First-principles data

Compound, Space group, Functional, Highest zone-centre vibration of the computed cell [cm⁻¹], Energy of mixing from ScSCl and ScSeCl in the Pmmn structure [meV/atom]
Sc4Se3SCl4, Fmm2, HSE06+D3, 334.0, 3.823